Simulation summary

At the r2SCAN meta-GGA level, the PtPd2Ni3Si3 (0 1 0) surface [Amm2] (21.3-Å-thick slab) (remark: doubtful: it includes the strain energy of another functional's geometry) shows a specific surface energy of 1.82 J/m².
According to DFT (PBEsol), Co at the Fe position in L12 Fe3Pt [Pm-3m] (doped with 4.17% cobalt) has an average DOS within approximately ±0.4 eV of the Fermi level of 1.101 states/eV per atom, a spin polarization near the Fermi level of -45.77 %, a net spin magnetic moment per cell of 66.22 μB and a highest spin moment of any atom of 2.756 μB.
According to DFT (PBE), Ta2NbC3 [P-3m1] has an E_form of -0.65 eV per atom.
At the TPSS level, W at the Ti position in HfZrTiN3 [P3m1] (substituted fraction x = 1/4) shows an average DOS within approximately ±0.4 eV of the Fermi level of 0.350 states/eV per atom.
At the DFT (PBEsol) level, P at the O position in α-iron sesquioxide (doped with 8.33% phosphorus) shows an average DOS within approximately ±0.4 eV of the Fermi level of 0.759 states/eV per atom, a spin polarization near the Fermi level of -52.49 %, a net spin magnetic moment per cell of 12.81 μB and a highest spin moment of any atom of 2.656 μB.
At the PET-OMat-S (machine-learned potential) level, cadmium germanium nitride [P3m1] shows an elastic stiffness constant C44 of 38.39 GPa.
At the revPBE+D3(BJ) level, the Cu3Ga (0001) surface [P63/mmc] (4.3-Å-thick slab) shows a calculated band gap Eg of 0.00 eV.
At the DFT (PBEsol) level, the cobalt diphosphide (1 0 0) surface [P21/c] (10.1-Å-thick slab) (remark: doubtful: it includes the strain energy of another functional's geometry) shows a specific surface energy of 1.42 J/m².